Calculated properties

When Br<sub>5</sub>La<sub>4</sub>Re (C2/m) is calculated with r²SCAN+rVV10, the real part of the dielectric function at 633 nm is 8.1 and the imaginary dielectric function ε<sub>2</sub>(633 nm) is 5.2. We ran r²SCAN+rVV10 on Ag<sub>2</sub>Cl<sub>6</sub>KRh (R-3) and found that its basal-plane hole effective mass is 2.9 mₑ. When AlGeLa (P6<sub>3</sub>/mmc) is calculated with r²SCAN, the reflectance dip wavelength is 510 nm and the reflectivity at the bottom of the spectral dip is 39 %. We ran r²SCAN on Pd2RhSn (P4/mmm) and found that its EFG tensor eigenvalue V<sub>zz</sub> for Sn is 3.73 ×10²¹ V/m² and its EFG asymmetry (Sn) is 0.00. We ran r²SCAN on Ce4Si3S12 (R3c) and found that its energy above the ground-state hull is 13 meV atom⁻¹, its cohesive energy of the solid is 5.11 eV per atom and its density ρ is 3.97 g cm⁻³. Measurements on Ce4Si3S12 (R3c) find a density of 4.028 g/cm³ (trigonal, X-ray density). We ran r²SCAN on Co2HfGe (Cmcm) and found that its Co-site μ<sub>spin</sub> magnitude (incl. SOC) is 1.34 μB. When LaZrPt (P4/nmm) is calculated with r²SCAN, the orbital-resolved DOS at E<sub>F</sub> for La 5d (eV⁻¹ per La atom) is 0.81, the orbital-resolved DOS at E<sub>F</sub> for La 4f (eV⁻¹ per La atom) is 0.091, the orbital-resolved DOS at E<sub>F</sub> for Zr 4d (eV⁻¹ per Zr atom) is 0.74 and the orbital-resolved DOS at E<sub>F</sub> for Pt 5d (eV⁻¹ per Pt atom) is 0.13. When CaCuO<sub>7</sub>P<sub>2</sub> (P-1) is calculated with r²SCAN, the bulk modulus B is 65 GPa. When P<sub>2</sub>S<sub>7</sub>Zn<sub>2</sub> (C2) is calculated with HSE, the theoretical E<sub>g</sub> is 3.40 eV. When O<sub>8</sub>PuUY<sub>2</sub> (Pmmm) is calculated with r²SCAN+U, the volume is 12.7 Å3/atom. We ran r²SCAN on CoGa<sub>2</sub>Ti<sub>6</sub> (P-62m) and found that its plasma energy is 1.81 eV, its root mean square (RMS) electron velocity on the Fermi surface is 1.34 ×10⁵ m/s, its ρλ is 22.2 ×10⁻¹⁶ Ω m², its lowest Drude plasma frequency is 1.70 eV, its largest intraband plasma frequency is 2.00 eV and its resistivity–mean free path product along the best axis is 20.9 ×10⁻¹⁶ Ω m². When Br<sub>8</sub>NaPuSn<sub>2</sub> (P-1) is calculated with r²SCAN+rVV10, the theoretical smallest direct band-gap energy E<sub>g</sub>,dir is 1.04 eV and the theoretical fundamental gap including spin–orbit effects is 0.87 eV. When Cl<sub>6</sub>Cs<sub>2</sub>EuSn (Fm-3m) is calculated with r²SCAN+rVV10, the conduction-band density-of-states effective mass is 0.92 mₑ, the effective density of states in the conduction band at room temperature is 2.2e+19 per cm³, the energy distance to the next-lowest conduction band with the same spin orientation is 0.31 eV, the energy of the opposite-spin conduction band minimum above the CBM is 0.20 eV, the hole effective mass is 28 mₑ and the DOS effective mass m*<sub>DOS</sub> (holes) is 23 mₑ. When Sr3Pt3Ga2 (Pnma) is calculated with r²SCAN, the EFG tensor eigenvalue V<sub>zz</sub> for Ga is 5.57 ×10²¹ V/m², the EFG asymmetry (Ga) is 0.89, the Ga quadrupolar coupling constant C<sub>Q</sub> (absolute value) is 23.0 MHz and the max. NQR freq. (Ga) is 13.0 MHz. We ran r²SCAN on NbPd<sub>4</sub>Ta (Pmmm) and found that its elastic constant C<sub>11</sub> is 292 GPa, its elastic constant C<sub>12</sub> is 212 GPa, its elastic constant C<sub>13</sub> is 118 GPa, its elastic constant C<sub>22</sub> is 291 GPa, its elastic constant C<sub>23</sub> is 186 GPa and its elastic constant C<sub>33</sub> is 356 GPa. We ran HSE on CuMoO<sub>4</sub> (P-1) and found that its highest Cu on-site moment magnitude within atom-centered spheres is 0.75 μB.